First-principles data

With r2SCAN+rVV10, we obtain for the reaction Ru(C6H6)(chd) → Ru(chd)* + C6H6* (Ru(C6H6)(chd) = (benzene)(1,3-cyclohexadiene)ruthenium) at a full inhibitor layer of butanethiol (bound by BuSH → C4H9S* + ½ H2; 5.6 per nm²) on bare TiN(100) slab (1.78 nm² surface unit cell) (remark: not checked against measurements; from a constrained structure, not a true saddle; the inhibitors move aside, over an unknown barrier; the reference layer relaxed to a lower form) a transition-state energy relative to the separated reactants of 6.01 eV and a change in transition-state energy due to the inhibitor (inhibited − uninhibited, most favorable site on each) of 6.97 eV.
With r2SCAN+rVV10, we obtain for the reaction SiMe2(NMe2)2 → SiMe2(NMe2)* + NMe2* (SiMe2(NMe2)2 = bis(dimethylamino)dimethylsilane) on hydroxylated monoclinic ZrO2(-111), with 4.5 bridging OH per nm² (1.33 nm² cell) (remark: this method missed its lab check on barriers; a lower path may exist) a transition-state energy relative to the separated reactants of 0.14 eV.